First-principles data

Calculations on lanthanum platinum arsenide (La2PtAs2) [P6_3/mmc] (+1.5% biaxial strain in the (0001) plane) with r²SCAN yield a density of states within about 0.2 eV of the Fermi level of 0.096 states/eV per atom, an energy relative to the unstrained cell of 6.626 meV/atom and a mean in-plane stress, positive in tension of 2.816 GPa. With SevenNet-0 (machine-learned potential), we obtain for DyGaH4F2 [I4/mmm] (remark: without LO-TO splitting) a top optical phonon of 2196 cm-1.